Relaxed structures from a DFT study of Zn2SnO4 (P4122) with Hf on 12.5% of the Zn sites (3.1×10²¹ cm⁻³); periodic array of neutral dopants, site beside 6 O, at the undoped r2SCAN lattice

They can include metastable forms, forms that only their symmetry keeps from distorting, and reference structures, such as a clean host or a free molecule. Many lattices were held, and may come from another functional.

A doped cell (HfSn4Zn7O16), relaxed in r2SCAN on the undoped crystal's lattice:
{"group": "C2", "cell": {"a": 8.673, "b": 8.673, "c": 8.615, "beta": 90.0}, "sites": [["Hf", "2a", 0, 0.2522, 0], ["O", "4c", 0.1081, 0.3635, 0.3779], ["O", "4c", 0.1161, 0.6332, 0.1131], ["O", "4c", 0.1206, 0.1317, 0.6199], ["O", "4c", 0.1254, 0.8778, 0.8866], ["O", "4c", 0.1272, 0.1226, 0.1309], ["O", "4c", 0.1288, 0.8761, 0.3638], ["O", "4c", 0.131, 0.3818, 0.8666], ["O", "4c", 0.1398, 0.6079, 0.6262], ["Sn", "4c", 0.1269, 0.6416, 0.867], ["Sn", "4c", 0.1372, 0.3659, 0.6169], ["Zn", "2b", 0, 0.7443, 0.5], ["Zn", "4c", 0.1116, 0.883, 0.1267], ["Zn", "4c", 0.1122, 0.1089, 0.3814], ["Zn", "4c", 0.2447, 0.5027, 0.2532]]}

A doped cell (1 Hf, 16 O, 4 Sn and 7 Zn atoms), relaxed in r2SCAN on the undoped crystal's lattice:
28
Lattice="6.133 0 0 0 6.133 0 0 0 8.6148" pbc="T T T"
Sn 3.066 1.282 0
Hf 0 1.371 0
O 4.751 2.98 0.136
O 4.776 6.027 0.107
Zn 1.489 4.502 1.122
O 0.019 1.6 2.076
Sn 4.668 3.105 2.193
O 3.165 4.569 2.229
Zn 4.725 0.02 2.255
O 3.333 1.56 2.293
O 6.045 4.588 2.275
Zn 1.639 1.583 3.285
O 4.568 3.248 4.255
Zn 0 4.742 4.307
Sn 3.066 4.721 4.307
O 1.55 6.068 4.321
O 4.583 6.068 4.293
O 1.565 3.248 4.36
Zn 4.494 1.583 5.33
O 2.8 1.56 6.321
O 0.088 4.588 6.34
Zn 1.408 0.02 6.36
Sn 1.465 3.105 6.422
O 2.968 4.569 6.386
O 6.114 1.6 6.539
Zn 4.643 4.502 7.493
O 1.382 2.98 8.479
O 1.357 6.027 8.508

A doped cell (1 Hf, 16 O, 4 Sn and 7 Zn atoms), relaxed in r2SCAN on the undoped crystal's lattice:
28
Lattice="6.133 0 0 0 6.133 0 0 0 8.6148" pbc="T T T"
O 4.604 0.02 0.049
Sn 2.966 1.319 0.111
O 4.562 2.876 0.111
Zn 1.506 4.523 1.103
O 0.021 1.601 2.055
Sn 4.677 3.104 2.18
O 3.158 4.567 2.217
O 6.023 4.608 2.24
Zn 4.721 0.03 2.26
O 3.377 1.556 2.337
Zn 1.643 1.574 3.263
O 4.571 3.243 4.237
Sn 3.081 4.711 4.314
Zn 0.003 4.758 4.279
O 1.57 6.074 4.327
O 4.574 6.079 4.295
O 1.588 3.229 4.35
Zn 4.482 1.589 5.356
O 0.026 4.558 6.255
Zn 1.41 0.005 6.361
Sn 1.443 3.116 6.415
O 2.961 4.566 6.382
O 2.846 1.589 6.463
O 6.128 1.589 6.512
Zn 4.669 4.513 7.512
O 1.175 3.103 8.427
O 1.13 5.836 8.357
Hf 0.057 1.342 8.596
